Simulation summary

A neutral Mn-on-Mg antisite defect (Mn_Mg) in Mg3MnN3 (P3) (42-atom supercell) was studied in MGGAC, where its total spin moment per cell equals 5 Bohr magnetons and its maximum atom-resolved spin moment equals 4.009 Bohr magnetons.
the Ni3AgSn3(010) surface (Cm) (10.2 Å thick film) was studied in HISS, where its calculated band gap equals 0.00 eV.
KSrBr3 (Cmcm) was studied in SevenNet-l3i5 (machine-learned potential), where its volume per atom equals 37.0 Å3/atom.
Within r²SCAN+D3(BJ)-ATM, a neutral Sc-on-Te antisite defect (Sc_Te) in Sc10Ge3Te3 (P-62m) (32-atom supercell) is found to have an electronic DOS in a window of about ±0.4 eV centered on the Fermi energy of 0.824 states/eV per atom.
The (001) surface of GaAl4N5 (Immm) (14.4 Å film) was studied in TASK, where its EA equals 2.20 eV.
Within BEEF-vdW, Zr substituting for Sc in Sc2AgSi2 (P4/mbm) (1 in 12) is found to have an electronic DOS in a window of about ±0.4 eV centered on the Fermi energy of 0.472 states/eV per atom.
Within r²SCAN+D3(BJ), the Sr2Cu(101) surface (I4/mmm) (11.0 Å thick film) is found to have a calculated band gap of 0.00 eV.
The (100) surface of V3Ga2 (P4/mbm) (6.5 Å film) was studied in HSE06, where its calculated band gap equals 0.00 eV.
In4GaAsSb4 (I-4m2) was studied in PBEsol, where its formation energy equals -0.09 eV/atom.
Within LDA, a neutral vacancy (Vac_Cd) in hcp elemental cadmium (P63/mmc) (36-atom supercell) is found to have an electronic DOS in a window of about ±0.4 eV centered on the Fermi energy of 0.291 states/eV per atom.
Within r²SCAN, Sc2SbS (Pnma) is found to have a formation energy of -1.64 eV/atom.
ZrNb4TaGe4 (P4/m) was studied in MS-PBEl (remark: doubtful: it includes the strain energy of another functional's geometry), where its formation energy equals -0.55 eV/atom.
The (11-20) surface of In3Al2P4Sb (R3m) (4.1 Å film) was studied in r²SCAN, where its specific surface energy equals 0.57 J/m2.
Within r²SCAN+D3(BJ)-ATM, neutral H in an interstitial position (H_i) in V3P (I-4) (32-atom simulation cell, with respect to the elemental phases) is found to have an E_form of -0.22 eV.
Within r²SCAN, a neutral Ta-on-Mo antisite in TiTaMo2Co12 (P-6m2) (48-atom cell) is found to have an electronic DOS in a window of about ±0.4 eV centered on the Fermi energy of 0.858 states/eV per atom.
W-site Hf (Hf_W) (site 1 of 2) in TaW2MoP4 (P3m1) (1 in every 8 substituted) was studied in BEEF-vdW, where its electronic DOS in a window of about ±0.4 eV centered on the Fermi energy equals 0.396 states/eV per atom.
the ZrW2MoN2(110) surface (P4mm) (4.3 Å thick film) was studied in rev-vdW-DF2 (remark: doubtful: it includes the strain energy of another functional's geometry), where its specific surface energy equals 2.00 J/m2.
HgSn3SbAs (P21/m) was studied in PBEsol+D3(BJ), where its electronic DOS in a window of about ±0.4 eV centered on the Fermi energy equals 0.473 states/eV per atom.
Within HSE06, the SrMnSb2(100) surface (P4/nmm) (4.4 Å thick film) (remark: not the ground state) is found to have a calculated band gap of 0.00 eV.
Within r²SCAN, BaLa3 (R-3m) is found to have a volume per atom of 41.4 Å3/atom.
Within HSE06, N-site C (C_N) (next to 2 In, 2 Sc and 2 Y) in YSc4In3N8 (C2/m) (1 in every 16 substituted) (remark: doubtful: the run may have ended in a false, metastable or unconverged electronic or spin state) is found to have a ΔE_sub of 3.99 eV.
A neutral Ga-on-Hf antisite defect (Ga_Hf) in Hf3Rh2NiGa3 (P31m) (27-atom simulation cell, with respect to the elemental phases) was studied in HSE06 (remark: doubtful: it includes the strain energy of another functional's geometry), where its E_form equals 1.59 eV.
Within vdW-DF3-opt1, the Y2Rh2In(010) surface (Immm) (5.8 Å thick film) (remark: doubtful: it includes the strain energy of another functional's geometry) is found to have a specific surface energy of 1.58 J/m2.
Within PET-MAD-S 1.6 (machine-learned potential), the CaIrGa4(001) surface (Pmma) (13.8 Å thick film) is found to have a specific surface energy of 0.97 J/m2.